DFT results

crystal; symmetry; functional; remark; Pugh ratio (K/G); longitudinal wave velocity [km s⁻¹]; transverse acoustic velocity [km s⁻¹]; v_m [km s⁻¹]; Debye temperature θ_D [K]; theoretical minimum κ_L [W m⁻¹ K⁻¹]
Ta6TiC3S6; C2/m; r²SCAN; metallic, and in good metals electrons carry most of the heat; 1.37; 5.15; 3.13; 3.46; 412; 1.0